Calculated properties

Within DFT (r2SCAN), PrTa2Si2C (P4/mmm) (remark: 4f moments left out) is found to have a net moment of 0.0 μB/atom.

Within DFT (r2SCAN), SmNiH₄ (Cmcm) is found to have a phonon-limited resistivity at 300 K of 39 μΩ cm.

Within DFT (r2SCAN), Ta₃NbC₄ (Pm-3m) is found to have an energy of formation of -0.7 eV/atom.

Cs3PO4 (Pnma) was studied in DFT (r2SCAN), where its static permittivity equals 8.

Within r²SCAN+U, KCoMn₂O₆ (Cmcm) (remark: without scattering by spins) is found to have a lattice thermal conductivity along a at 300 K by the Boltzmann equation in r2SCAN+U of 28.34 W/(m K), a lattice thermal conductivity along b at 300 K by the Boltzmann equation in r2SCAN+U of 32.69 W/(m K), a lattice thermal conductivity along c at 300 K by the Boltzmann equation in r2SCAN+U of 1.74 W/(m K), a lattice thermal conductivity in its best direction at 300 K by the Boltzmann equation in r2SCAN+U of 32.69 W/(m K) and a mean lattice thermal conductivity with one isotope of each element at 300 K by the Boltzmann equation in r2SCAN+U of 20.99 W/(m K).

Within DFT (r2SCAN), La₂(SeO₃)₂(SeO₄) (C2/c) is found to have a shear modulus of 25 GPa and a Young's modulus of 67 GPa.

Within DFT (r2SCAN), GaZrNbO₆ (I-4) is found to have a shear modulus of 92 GPa and a Young's modulus of 236 GPa.

Within hybrid DFT (HSE06), Ca3Cr2O8 (C2/c) (temperature: 300) is found to have a share of the heat-carrying phonons' scattering that is by four-phonon collisions at 300 K by the Boltzmann equation in HSE06 of 10.0 % and a free path beyond which half of the heat is carried at 300 K by the Boltzmann equation in HSE06 of 4.0 nm.